## α-cristobalite SiO2(101) slab with 4.9 single Si–OH groups per square nanometer of surface, reaction Ga-O-H* + InMe3 → Ga-O-InMe2* + CH4 (next cycle's ligand exchange; following O-H* + GaMe3 → O-GaMe2* + CH4 and then O-GaMe2* + H2O → O-GaMe(OH)* + CH4 and then O-GaMe(OH)* + H2O → O-Ga(OH)2* + CH4; the grafted Ga is bonded to one O and one OH of the surface), slab area 1.63 nm² per cell
rev-vdW-DF2//r2SCAN+rVV10 results
remark: not checked against measurements; the reference surface relaxed to a lower form; the starting fragment isn't quite the equation's
binding energy of the reactant to the surface (negative if bound): -0.86 eV
overall reaction energy ΔE (isolated reactants → isolated products): -1.72 eV
ΔE_rxn from separated reactants to products still adsorbed on the surface: -1.69 eV
desorption energy of the gas-phase product: -0.03 eV